DFT results

Formula	Functional	Remark	Change in enthalpy on reaction, ΔH, at 298 K [eV]
reaction Mo(C6H6)2(g) + 3 NH3(g) → Mo(s) + 9/2 C2H4(g) + 3 HCN(g)	ωB97M(2) with measured sublimation enthalpies	the same calculation in ωB97M-V missed its lab check	5.13